amorphous InGaZnO4 of low density (5.24 g/cm³), Ga atom (with a share of the trapped electrons; neighbours O at 1.84, 2.00 and 2.08 Å; nearest metal Zn at 2.75 Å; 1.44 Å from the defect) at an O vacancy (charge 0; the missing O was bonded to 1 Ga and 2 Zn; nearest metals Ga at 1.4 Å, Zn at 1.6 Å, Zn at 2.4 Å, Zn at 3.2 Å and In at 3.5 Å) by r²SCAN (remark: a learned potential made the glass) -> gain ΔNs in sphere-integrated s-state occupation, referenced to the same atom in the defect-free system 0.14